Formula & Functional & Remark & v_L [km s⁻¹] & Transverse elastic wave velocity [km s⁻¹] \\
\hline
amorphous Ba0.4B0.34Si0.26O1.43 & r²SCAN+rVV10 & a learned potential made the glass & 4.07 & 2.08 \\